Calculations on V2GaC (space group P63/mmc) with PBEsol yield a density of states within about 0.2 eV of the Fermi level of 0.559 states/eV per atom.
Calculations on orthorhombic HfZrMoTiO8 (space group P222, no. 16) (+1.6% uniaxial deformation along [010], cell otherwise fixed) with vdW-DF-cx yield a largest spin moment on one atom of 1.475 μB.
With r²SCAN, we obtain for tetragonal SrCo3O4 (strontium cobalt oxide) (space group P4/mmm, no. 123) a formation energy of -1.51 eV/atom.
With SevenNet-0 (machine-learned potential), we obtain for cubic MgNi2O4 (magnesium nickel oxide) (space group Fd-3m, no. 227) a volume of 10.3 Å³/atom.
With AM05, we obtain for TiFeN (space group P4/nmm) (spins parallel) a volume of 10.1 Å³/atom.
Calculations on Ni2CuPb (space group Pmmn) with PET-OMat-S (machine-learned potential) yield a formation energy of 0.16 eV/atom.
With r²SCAN, we obtain for tetragonal MnPd8 intermetallic (space group I4/mmm, no. 139) (opposite spins on successive (101) layers) a volume of 14.9 Å³/atom.
Calculations on monoclinic ordered Sr2CaSn0.5Ge0.5Se4 (space group C2/m, no. 12) with r²SCAN yield a mean distance from the Se site to its 6 nearest neighbours of 3.053 Å.